Compound & Space group & System & Method & Result \\
\hline
TmCuGe & P63mc & - & PBEsol & calculated density 9.241 g/cm^3; avg. NN distance rNN 2.599 Å; a-axis lattice constant 4.185 Å; c lattice constant 7.228 Å; mean Cu-site bond distance (CN = 3) 2.426 Å \\
MgCd3Te4 & Amm2 & - & PBEsol & energy difference ΔE with respect to the I-42m ordered configuration -0.309 meV/atom \\
cubic carbon diselenide & Pa-3 & at 1.5 GPa & MS-PBEl & directional harmonic mean hole mass ⟨1/mh*⟩⁻¹ 0.936 m_e \\
cubic La₃RuSi & Pm-3m & - & vdW-DF-cx & average volume per atom 30.5 Å3/atom \\